Computed values

A C(O) center in orthorhombic Bi₂O₂(SeO₄) (Ccce, #68) (site 16i at 0.16 0.18 0.41) was studied in r²SCAN with HSE06 band edges (remark: further charges may be stable), where its unpaired electrons (charge +2) equals 0.00, its unpaired electrons (charge +1) equals 1 and its unpaired electrons (charge 0) equals 0.00.